First-principles data

| crystal | case | theory | remark | b(⁹¹Zr) (axial hf coupling, A∥ = a + 2b) [MHz] |
|---|---|---|---|---|
| monoclinic ZrO₂ | F_O-N_O, charge +1, spin 1/2, on the O site with 3 Zr at a mean 2.09 Å and the O site with 3 Zr at a mean 2.09 Å, about C1 symmetry, nucleus: Zr with 5 O at 2.05 to 2.22 Å, 1 N at 2.13 Å and 1 F at 2.35 Å, 2.13 Å from the atom with the most spin | DD-PBE0 on HSE06 geometries | this charge is never the stable one; the isotropic part lacks core polarization | -0.78 |